Computed values

a 4-atom Rh cluster on TiN(111), with a full layer of O in the places of the next N, lowest heaped or upright form / r2SCAN+rVV10 (remark: an idealized termination) / shortest Rh-Rh distance within the cluster: 2.40 Å / shortest distance to a surface O atom: 2.08 Å / net Bader charge on the cluster: 0.89 e / net Hirshfeld spin moment on the cluster: 1.1 μB / adhesion energy against the free cluster frozen in this shape (positive if bound): 3.41 eV